Computed values

At the r2SCAN+rVV10 level, zirconium monobromide [R-3m, no. 166] shows a magnetization M of 0.00 μB/atom.
According to rev-vdW-DF2, BaSrH4 [Pmc21, no. 26] has a magnetization M of 0.00 μB/atom.
According to r2SCAN+rVV10, Zr2MoTc [Fm-3m, no. 225] has a magnetization M of 0.00 μB/atom.
According to r2SCAN+rVV10, TiAl3-type TaPd3 has a magnetization M of 0.00 μB/atom.
According to DFT-r2SCAN, C14 LuMg2 [P63/mmc, no. 194] has a magnetization M of 0.00 μB/atom.
At the r2SCAN+rVV10 level, defect chalcopyrite mercury thiogallate shows a magnetization M of 0.00 μB/atom.
According to DFT-PBE, L12 ThRh3 has a magnetization M of 0.00 μB/atom.
At the DFT-r2SCAN level, NpRu2Si2 [I4/mmm, no. 139] shows a magnetization M of 0.00 μB/atom.
According to DFT-r2SCAN, LiTa3O8 [C2/c] has a magnetization M of 0.00 μB/atom.
According to DFT-r2SCAN, TbNi2GeP [I4mm, no. 107] (remark: 4f moments left out) has a magnetization M of 0.00 μB/atom.
According to DFT-r2SCAN, ScCoNi [P3m1, no. 156] (remark: the magnetic order is undecided) has a magnetization M of 0.44 μB/atom.
According to HSE06+D3, rosiaite (lead metaantimonate) has a magnetization M of 0.00 μB/atom.
According to DFT-r2SCAN, InAlO3 [R3c, no. 161] has a magnetization M of 0.00 μB/atom.
According to DFT-r2SCAN, SrRhGe [Pnma, no. 62] has a magnetization M of 0.00 μB/atom.
At the DFT-PBE level, Pt2AuCd [R-3m] shows a magnetization M of 0.00 μB/atom.
At the DFT-r2SCAN level, Tm3Cu4Ge4 [Immm] (remark: 4f moments left out) shows a magnetization M of 0.00 μB/atom.
At the DFT-PBE level, Ca3Ni5In [Imma, no. 74] shows a magnetization M of 0.00 μB/atom.
At the DFT-r2SCAN level, Ca5Pt3 [I4/mcm, no. 140] shows a magnetization M of 0.00 μB/atom.
At the r2SCAN+U level, O3-sodium chromite shows a magnetization M of 0.00 μB/atom.
According to DFT-r2SCAN, LaRhGe [Pnma, no. 62] has a magnetization M of 0.00 μB/atom.
According to DFT-r2SCAN, Li2PtF6 [P312] has a magnetization M of 0.00 μB/atom.
According to DFT-r2SCAN, PrAg2Ge2 [I4/mmm, no. 139] (remark: 4f moments left out) has a magnetization M of 0.00 μB/atom.
At the r2SCAN+rVV10 level, Ca2AlF7 [C2/m] shows a magnetization M of 0.00 μB/atom.
At the r2SCAN+rVV10 level, PbSb2O6-type strontium metaantimonate [P-31m, no. 162] shows a magnetization M of 0.00 μB/atom.
At the r2SCAN+rVV10 level, Ra3Ga2O5Br2 [I4/mmm, no. 139] shows a magnetization M of 0.00 μB/atom.
According to r2SCAN+rVV10, Cu2ICl [I-42d] has a magnetization M of 0.00 μB/atom.
At the DFT-PBEsol level, ZrTcP [P-62m] shows a magnetization M of 0.00 μB/atom.
According to r2SCAN+rVV10, Cs6PdS2 [P-31m, no. 162] has a magnetization M of 0.00 μB/atom.
According to DFT-r2SCAN, LaCuSb2 [P4/nmm, no. 129] has a magnetization M of 0.00 μB/atom.
According to r2SCAN+U, LiCrGe2O6 [Cm, no. 8] has a magnetization M of 0.00 μB/atom.
According to DFT-r2SCAN, Ni9Sn2Te2 [I4mm, no. 107] has a magnetization M of 0.00 μB/atom.
According to DFT-r2SCAN, U2W3Si4 [P21/c, no. 14] has a magnetization M of 0.49 μB/atom.